Simulation summary

Calculations on the (110) surface of PdNi3B2 (space group Fmm2) (7.5 Å film) with vdW-DF yield a vacuum work function of 4.79 eV.